r2SCAN, against HSE06's band edges run on RaGeSi5N8 [Pmn21], Al on Si's site finished: energy of the defect's acceptor level (E_VBM = 0) = 1.00 eV, ionisation energy of the defect's deepest level with respect to the closer band edge = 1.00 eV